Computed values

Formula; Symmetry; System; Functional; Remark; Result
AgAuBa; C2/m; -; SevenNet-l3i5 (machine-learned potential); -; "shear modulus (Hill average) 14.59 GPa; Young's modulus (Hill average) 39.05 GPa; Poisson's ratio (Hill average) 0.338; longitudinal speed of sound in a polycrystal 2.702 km/s; transverse speed of sound in a polycrystal 1.337 km/s; elastic Debye temperature 143.8 K"
PbAg2SSe2; Cmc21; -; PET-OMAD-S (machine-learned potential); -; "shear modulus (Hill average) 9.99 GPa; Young's modulus (Hill average) 28.07 GPa; Poisson's ratio (Hill average) 0.405; longitudinal speed of sound in a polycrystal 3.136 km/s; transverse speed of sound in a polycrystal 1.256 km/s; elastic Debye temperature 141.6 K"
Al4Cu2Ir; Cmmm; -; HSE; doubtful: the k-mesh, or the interpolation on it, may be too coarse; "shear modulus (Hill average) 90.29 GPa; Young's modulus (Hill average) 223.9 GPa"
Ag4Pd4La3; Immm; -; SevenNet-0 (machine-learned potential); -; "shear modulus (Hill average) 14.79 GPa; Young's modulus (Hill average) 41.86 GPa; Poisson's ratio (Hill average) 0.415; longitudinal speed of sound in a polycrystal 3.429 km/s; transverse speed of sound in a polycrystal 1.308 km/s; elastic Debye temperature 157.1 K"
Pt2SnS3Se3; P3m1; -; r2SCAN+D3(BJ); -; "shear modulus (Hill average) 28.67 GPa; Young's modulus (Hill average) 70.94 GPa; elastic constant C11 171.8 GPa; elastic constant C12 48.17 GPa; elastic constant C13 21.75 GPa"
Fe2CdSi; P4/mmm; -; MACE-MPA-0 (machine-learned potential); -; "shear modulus (Hill average) 48.70 GPa; Young's modulus (Hill average) 121.7 GPa; elastic constant C11 113.5 GPa; elastic constant C12 47.04 GPa; elastic constant C13 71.29 GPa; elastic constant C33 138.2 GPa"
ordered Cs0.5K2.5P; P3m1; -; PET-OMAD-S (machine-learned potential); -; "shear modulus (Hill average) 6.61 GPa; Young's modulus (Hill average) 17.16 GPa; elastic constant C11 23.42 GPa; elastic constant C12 12.21 GPa; elastic constant C13 6.56 GPa; elastic constant C33 29.56 GPa"
W2PbBa3O6F8; P1; -; PET-OMat-S (machine-learned potential); -; "shear modulus (Hill average) 22.43 GPa; Young's modulus (Hill average) 57.18 GPa; Poisson's ratio (Hill average) 0.275; longitudinal speed of sound in a polycrystal 3.406 km/s; transverse speed of sound in a polycrystal 1.899 km/s; elastic Debye temperature 247.3 K"
InIr4Ca2Ge3; P-4m2; -; MACE-MPA-0 (machine-learned potential); -; "shear modulus (Hill average) 31.63 GPa; Young's modulus (Hill average) 87.12 GPa; elastic constant C11 145.1 GPa; elastic constant C12 91.24 GPa; elastic constant C13 108.3 GPa; elastic constant C33 173.0 GPa"
PdMnO4; P21/c; -; SevenNet-l3i5 (machine-learned potential); -; "shear modulus (Hill average) 56.87 GPa; Young's modulus (Hill average) 144.2 GPa; Poisson's ratio (Hill average) 0.268; longitudinal speed of sound in a polycrystal 5.508 km/s; transverse speed of sound in a polycrystal 3.103 km/s; elastic Debye temperature 468.5 K"
MgCd3S2Se2; R-3m; -; SevenNet-l3i5 (machine-learned potential); -; "shear modulus (Hill average) 27.56 GPa; Young's modulus (Hill average) 72.87 GPa; elastic constant C11 106.0 GPa; elastic constant C12 50.01 GPa; elastic constant C13 48.31 GPa; elastic constant C33 109.3 GPa"
CdAlMg6Ca8; Cmmm; -; SevenNet-l3i5 (machine-learned potential); -; "shear modulus (Hill average) 10.71 GPa; Young's modulus (Hill average) 28.37 GPa; Poisson's ratio (Hill average) 0.325; longitudinal speed of sound in a polycrystal 4.431 km/s; transverse speed of sound in a polycrystal 2.257 km/s; elastic Debye temperature 242.6 K"
AlCuCoRu; P4mm; -; MACE-MPA-0 (machine-learned potential); -; "shear modulus (Hill average) 75.55 GPa; Young's modulus (Hill average) 199.2 GPa; elastic constant C11 229.5 GPa; elastic constant C12 155.6 GPa; elastic constant C13 160.9 GPa; elastic constant C33 230.1 GPa"
CsRhS2; R3m; -; BEEF-vdW; -; "shear modulus (Hill average) 32.87 GPa; Young's modulus (Hill average) 83.12 GPa; elastic constant C11 115.5 GPa; elastic constant C12 39.26 GPa; elastic constant C13 31.08 GPa"
CoRh2W; Cmcm; -; MACE-MPA-0 (machine-learned potential); -; "shear modulus (Hill average) 144.5 GPa; Young's modulus (Hill average) 375.2 GPa; Poisson's ratio (Hill average) 0.298; longitudinal speed of sound in a polycrystal 6.059 km/s; transverse speed of sound in a polycrystal 3.248 km/s; elastic Debye temperature 452.5 K"
BiAg2LiCl6; R3; -; PET-MAD-S 1.6 (machine-learned potential); -; "shear modulus (Hill average) 7.75 GPa; Young's modulus (Hill average) 21.47 GPa; elastic constant C11 44.67 GPa; elastic constant C12 28.63 GPa; elastic constant C13 24.89 GPa; elastic constant C33 37.68 GPa"
RuNbLiSi; F-43m; -; PET-OMat-S (machine-learned potential); -; "shear modulus (Hill average) 93.64 GPa; Young's modulus (Hill average) 238.4 GPa; elastic constant C11 258.2 GPa; elastic constant C12 133.3 GPa; elastic constant C44 122.9 GPa; Poisson's ratio (Hill average) 0.273"
Cu3Au2; C2/m; -; EAM (force field); -; "shear modulus (Hill average) 25.17 GPa; Young's modulus (Hill average) 70.62 GPa; energy relative to the R-3m structure -43.25 meV/atom; Poisson's ratio (Hill average) 0.403; longitudinal speed of sound in a polycrystal 3.349 km/s; transverse speed of sound in a polycrystal 1.349 km/s"
Cu5Co; P4/mmm; -; MACE-MPA-0 (machine-learned potential); -; "shear modulus (Hill average) 52.09 GPa; Young's modulus (Hill average) 138.8 GPa; elastic constant C11 238.5 GPa; elastic constant C12 60.84 GPa; elastic constant C13 115.6 GPa; elastic constant C33 180.5 GPa"
HfMnIrGe; F-43m; on the lattice of TiMnIrGe; r²SCAN; -; "shear modulus (Hill average) 131.4 GPa; Young's modulus (Hill average) 348.3 GPa; elastic constant C11 506.1 GPa; elastic constant C12 244.9 GPa; elastic constant C44 132.0 GPa"
GaAg7; Fmmm; -; PET-OMAD-S (machine-learned potential); -; "shear modulus (Hill average) 31.31 GPa; Young's modulus (Hill average) 85.77 GPa; Poisson's ratio (Hill average) 0.370; longitudinal speed of sound in a polycrystal 3.818 km/s; transverse speed of sound in a polycrystal 1.736 km/s; elastic Debye temperature 229.0 K"
CCl2OS; P21/c; -; rVV10; -; "shear modulus (Hill average) 5.51 GPa; Young's modulus (Hill average) 14.26 GPa; Poisson's ratio (Hill average) 0.294"
CoRhAu; P4/nmm; -; MACE-MPA-0 (machine-learned potential); -; "shear modulus (Hill average) 54.22 GPa; Young's modulus (Hill average) 146.8 GPa; elastic constant C11 270.1 GPa; elastic constant C12 93.78 GPa; elastic constant C13 140.2 GPa; elastic constant C33 220.2 GPa"
TaTiYO6; P-31c; -; r²SCAN; -; "shear modulus (Hill average) 79.20 GPa; Young's modulus (Hill average) 205.4 GPa; elastic constant C11 330.9 GPa; elastic constant C12 151.6 GPa; elastic constant C13 109.2 GPa"